Computed values

PbInTe₂ (space group R-3m, #166) was studied in PBE, where its average DOS within approximately ±0.4 eV of the Fermi level equals 0.443 states/eV per atom.

Bi₂Pd₂Ba (space group P4/mmm, #123) was studied in TPSS, where its average DOS within approximately ±0.4 eV of the Fermi level equals 0.574 states/eV per atom.

Within PBEsol, an O_C center in Ti₂CN (space group R-3m, #166) (25% O doping) is found to have an average DOS within approximately ±0.4 eV of the Fermi level of 0.337 states/eV per atom.

Pt₃V (space group Pm-3m, #221) was studied in r²SCAN, where its average DOS within approximately ±0.4 eV of the Fermi level equals 0.864 states/eV per atom, its spin polarisation near the Fermi level equals 60.49 % and its maximum local spin moment equals 1.660 Bohr magnetons. Experimentally, Pt3V (phase not stated) has an ordered moment of 1 μB (for V, 1.7 K, atomically ordered).